DFT results

Ruddlesden–Popper (RP) compound Sr₃Ti₂O₇, single-domain I4/mmm phase at 0 K, (001) thin film with -0.5% in-plane biaxial strain, axes as in the undistorted RP cell, a ≤ b, strain held fixed / r2SCAN+rVV10 with PBEsol's Born charges and ε∞ (remark: this method missed its lab check) / mean static permittivity 76.6 / static permittivity normal to the film 29.2 / static permittivity along a 100 / static permittivity along b 100 / static permittivity along c 29.2